{"compound": "product complex of the gas-phase ligand exchange Cu(iPr-amd) + SiCl4 → CuCl + SiCl3N(C(CH3)(NCH(CH3)2))(CH(CH3)2)", "system": "singlet; iPr-amd: N,N'-diisopropylacetamidinate", "method": "ωB97X-D3(BJ)", "Cu-N distance (bond that the reaction breaks) [Å]": 1.93, "Cu-N Mayer bond order (bond that the reaction breaks)": 0.54, "Si-Cl distance (bond that the reaction breaks) [Å]": 4.75, "Si-Cl Mayer bond order (bond that the reaction breaks)": 0.00, "Cu-Cl distance (bond that the reaction forms) [Å]": 2.10, "Cu-Cl Mayer bond order (bond that the reaction forms)": 0.92}